Computed values

Calculations on CaRuRh2B2 [Cmmm] with PBEsol yield a crystal density of 7.96 g/cm3 and a Fermi-level density of states of 0.42 per eV per atom.
With r2SCAN+rVV10, we obtain for Br3Gd3N2 [No. 11] a total magnetic moment per atom of 0.0 μB/atom.